Computed values

* N2O on the (0001) surface of ruthenium: rev-vdW-DF2 (remark: this method missed its lab check on binding energies; some starts fell apart, so it may be short-lived) free energy of adsorption with harmonic vibrational contributions at 200 °C and 10 Pa -0.07 eV, free energy of adsorption with harmonic vibrational contributions at 300 °C and 10 Pa 0.18 eV, free energy of adsorption with harmonic vibrational contributions at 400 °C and 10 Pa 0.43 eV
* reaction Ir(MeCp)(cod)* → Ir(cyclo[C(CH2)CHCHCHCH])(cod)* + H* on Ir(111) precovered with 1.2 (MeCp) per nm², 1.61 nm² cell, cod: 1,5-cyclooctadiene: RPBE//rev-vdW-DF2 (remark: it binds differently on the clean surface) change in transition-state energy from the clean surface, with both energies relative to the gas 0.55 eV